RuPdPt2 (space group R-3m) by DFT-r2SCAN => nearest neighbours (Ru–Pt) 2.69 Å, nearest neighbours (Pd–Pd) 2.76 Å
C4H8Br2O2Zn (space group P2_1/c) by r2SCAN+rVV10 => distance to the next valence band 0.00 eV
CmVO3 (space group Pnma) by DFT-HSE06 => sizes of the largest moments within atomic spheres (Cm) 6.40 μB, sizes of the largest moments within atomic spheres (V) 1.51 μB
stannite-type Cu2CdSnTe4 by r2SCAN+rVV10 => field gradient Vzz (Cu) -0.43 ×10²¹ V/m², field gradient's asymmetry (Cu) 0.00, quadrupole coupling size (Cu) 2.30 MHz, highest NQR line (Cu) 1.15 MHz, field gradient Vzz (Cd) -0.72 ×10²¹ V/m², field gradient's asymmetry (Cd) 0.00
YNbCo2Sb2 (space group Pmn21) by GW (G₀W₀@r2SCAN) => calculated least direct gap 1.18 eV, quasiparticle weight at valence top 0.69, quasiparticle weight at conduction bottom 0.70, calculated band gap with spin-orbit coupling 1.06 eV, calculated least direct gap with spin-orbit coupling 1.18 eV
KBe2(BO3)F2 (KBBF) (space group R-3c) by DFT-r2SCAN => electrons per atom (filled shells, F 2p) 5.7, band centre from the valence band top (filled shells, F 2p) -1.74 eV
CuIn5 (space group P4/mmm) by DFT-r2SCAN => width of hyperbolic range 0.00 eV, mean interband ε2 from 800 to 2500 nm 55
Ti2I3Br3 (space group Pm) by r2SCAN+U+rVV10 shifted to the HSE06 gap => calculated onset above band gap 0.06 eV, onset of direct absorption at 10 per μm 2.93 eV, direct absorption at 589 nm 0.00 per μm, efficiency of an ideal solar cell 0.5 μm thick by direct absorption 14.2 %
C12H20N6O2 (space group P-1) by r2SCAN+rVV10 => electron mass (at 11° from b) 1.2 m_e, electron mass (at 14° from c) 4.6 m_e, electron mass (at 8° from the normal to the bc plane) 11 m_e
C9H12INO3 (space group P21) by r2SCAN+rVV10 => nearest neighbours (H–O) 0.98 Å, nearest neighbours (H–N) 1.03 Å, nearest neighbours (C–H) 1.08 Å, nearest neighbours (C–O) 1.25 Å, nearest neighbours (C–C) 1.39 Å, nearest neighbours (C–I) 2.11 Å
Cd(NO3)(OH) (space group P2_1/c) by DFT-r2SCAN => electron effective mass 1.60 electron masses
Rb4NaI5 (space group R-3m) by DFT-HSE06 => calculated least direct gap 4.77 eV, calculated band gap with spin-orbit coupling 4.44 eV, calculated least direct gap with spin-orbit coupling 4.44 eV
Ta3Mn4Ga (space group P4/mmm) by DFT-r2SCAN => volume 14.6 Å³ per atom
CrVO4-type indium phosphate (space group Cmcm) by DFT-r2SCAN => electron density of states mass 0.38 m_e, effective density of conduction states at 300 K 6e+18 per cm³, distance to the next conduction band 3.45 eV, hole mass 1.7 m_e, hole density of states mass 1.7 m_e, effective density of valence states at 300 K 5.4e+19 per cm³
Rb3NpPu2S6 (space group C2/m) by r2SCAN+rVV10 => nearest neighbours (Np–S) 2.82 Å, nearest neighbours (Pu–S) 2.82 Å, nearest neighbours (Rb–S) 3.33 Å
ScPdGa2 (space group Cmcm) by DFT-r2SCAN => interband ε2 (3 eV) 12, interband ε2 (5 eV) 8.9
La4Pd2Ga5 (space group P2/m) by DFT-r2SCAN => mean Bader basin volume (La) 23.3 Å³, mean Bader basin volume (Pd) 23.6 Å³, mean Bader basin volume (Ga) 25.0 Å³
Rb2VTe3 (space group P-1) by r2SCAN+rVV10 => mean Bader charge (Rb) 0.80 e, mean Bader charge (V) 1.17 e, mean Bader charge (Te) -0.92 e
hcp erbium by DFT-r2SCAN => resistivity times mean free path along worst axis 19.3 ×10⁻¹⁶ Ω m², spin polarisation of current 2 %
La2CuAl6Si4 (space group R-3m) by DFT-r2SCAN => resistivity times mean free path along worst axis 102 ×10⁻¹⁶ Ω m²
BaPdAuBi2 (space group P2_1/m) by r2SCAN+rVV10 => interband ε2 (0.5 eV) 74, interband ε2 (0.75 eV) 42, interband ε2 (1 eV) 30, interband ε2 (1.25 eV) 21, interband ε2 (1.5 eV) 14, interband ε2 (2 eV) 13
Hf3Mn2Zn (space group P4/mmm) by DFT-r2SCAN => quadrupole coupling size (Zn) 1.06 MHz, highest NQR line (Zn) 0.318 MHz
Y5Se6 (space group C2/m) by r2SCAN+rVV10 => states at the Fermi level 0.39 per eV per atom
Y2Fe (space group C2/m) by DFT-r2SCAN => mean Bader basin volume (Y) 23.6 Å³, mean Bader basin volume (Fe) 30.7 Å³